Crystal	Space group	System	Method	Remark	Result
wurtzite AlN with Sc on 41.7% of the cation sites	-	(0001) film at +2% biaxial strain, one quasi-random Al28Sc20N48 cell	r²SCAN+rVV10	this method missed its lab check; functionals disagree widely	thickness coupling coefficient kt² 44.1 %
initially bare Si(100), with buckled dimers (p(2×2)), then modified (added HF: 6.8 per nm²)	-	recoil ejection of SiF3 from the surface, kick along the outward normal to the group SiF3 as a whole, which has 1 Si-Si bond to the surface and whose Si lies 1.17 Å below the highest atom, 1.18 nm² cell at 0 K	r2SCAN	-	length of its Si-Si bond to the surface (before the kick) 2.31 Å; mean Si-F bond length within the group (before the kick) 1.59 Å; sum of Bader charges over the group's atoms prior to recoil -0.37 e
Gd-substituted wurtzite AlN (33.3% cation-site substitution)	-	(0001) film at 0% biaxial strain, one quasi-random Al32Gd16N48 cell	r²SCAN+rVV10	this method missed its lab check	thickness coupling coefficient kt² 10.2 %
Ru2Si	Pnma, no. 62	(110) top surface, current in that plane and perpendicular to [1-10], single crystal with fully diffuse surfaces	r²SCAN + a Boltzmann size-effect model	not checked against measurements; its bulk resistivity comes from a calculation that missed its lab check	electrical resistivity as a 5 nm thin film at 295 K 64.3 micro-ohm cm; electrical resistivity as a 10 nm thin film at 295 K 55.0 micro-ohm cm; electrical resistivity as a 20 nm thin film at 295 K 50.5 micro-ohm cm
a-SiC:H with 42 at.% H (modeled as Si40C44H60)	-	one CO2 molecule, at one cell's lowest site, centred 1.94 Å from the nearest atom of the undisturbed glass, closest contact C to H 2.09 Å	rev-vdW-DF2 on r²SCAN+rVV10 geometries	not checked against measurements; the glass is a bond-switching model; for the intact gas, which may also react with the glass	insertion energy (from the gas phase, negative when bound) 0.65 eV
wurtzite indium mononitride	P63mc, no. 186	Sn_In, charge +1, no free-carrier scattering, 1e20 defects/cm³	r²SCAN + T-matrix and Boltzmann transport	this method missed its lab check on dopants that give free carriers; the defect's scattering is probably a little low	mean defect-induced phonon scattering rate at 0.5 THz 0.0034 ns⁻¹; mean defect-induced phonon scattering rate at 1 THz 0.052 ns⁻¹; mean defect-induced phonon scattering rate at 1.5 THz 0.25 ns⁻¹; mean defect-induced phonon scattering rate at 2 THz 0.83 ns⁻¹; mean defect-induced phonon scattering rate at 3 THz 6.9 ns⁻¹; mean defect-induced phonon scattering rate at 4 THz 8.8 ns⁻¹
Ir monomer on bare InAs(110)	-	-	PBEsol	the same calculation in r2SCAN+rVV10 missed its lab check on barriers; the adatom is metastable, as it's lower once it enters or rearranges the surface; it may sink or react before it hops; it lies within the top layers, so is no ordinary adatom; probably depends on the cell's size	adatom migration barrier for hopping in the most favorable direction 0.731 eV
free-standing wurtzite (P6_3mc) AlN(10-10) slab with 7 cation layers	-	bare	r²SCAN+rVV10	this method missed its lab check	Δd_1,2/d_bulk (cation layers counted from the surface, average of both surfaces) -2.7 %; Δd_2,3/d_bulk (cation layers counted from the surface, average of both surfaces) -0.4 %; Δd_3,4/d_bulk (cation layers counted from the surface, average of both surfaces) -0.1 %
the reaction CH3CH(CH3)OH* → CH3C(CH3)OH* + H* on Ir(111) precovered with 11.6 F per nm²	-	1.03 nm² cell	RPBE//rev-vdW-DF2	the barrier may be too low, as DFT didn't follow the whole path	activation barrier relative to the adsorbed reactant 0.66 eV
alpha-quartz SiO2	P3221	Al on Si's site next to F on O's site, charge +1, spin 1/2, about C1 symmetry, nucleus: Si with 4 O at 1.60 to 1.63 Å, 3.65 Å from the atom with the most spin	DD-PBE0 on HSE06 geometries	HSE06, which gave the structure, may spread the hole too far	net unpaired spin inside the atomic Voronoi polyhedron -0.003 electrons
amorphous InGaZnO4 with a low mass density of 4.75 g cm⁻³	-	O atom (bonded to 2 In and 1 Zn; 2.64 Å from the defect) at interstitial H (charge -1; as H on metal; nearest metals In at 1.9 Å, In at 2.1 Å, In at 2.8 Å, In at 2.8 Å and Zn at 2.9 Å)	LAK on r²SCAN geometries	such values missed their lab check; a learned potential made the glass; the structure isn't a minimum in HSE06; usually not the lowest form at this charge	¹⁷O quadrupolar coupling constant C_Q 4.54 MHz
the aqueous cleavage of the Zr-O bond of Zr(OH)3-OZr(OH)3 (a cluster model of ZrO2) by H2PO4⁻	-	3 further explicit waters, etchant at 1 mol/L, a path on which the metal first binds the new group	r²SCAN-D4/SMD//B3LYP-D4	this method missed its lab check; the metal has fewer neighbors than in many solids, so may react far more easily than its film; the metal may hold too few waters; ωB97M-V's barriers on metals are below measured ones; forms with a further bridge, which can be much lower, were left out	ΔG‡ at 25 °C (maximum rise in G from the reactants or any prior minimum) 43.6 kJ/mol; log10 of the Eyring rate constant per bond (s⁻¹) at 25 °C and 1 M etchant 5.2